Calculations on Ca2CuPt3 [R-3m, rhombohedral] with optB86b-vdW yield a DOS near EF (about ±0.4 eV) of 0.499 states/eV per atom.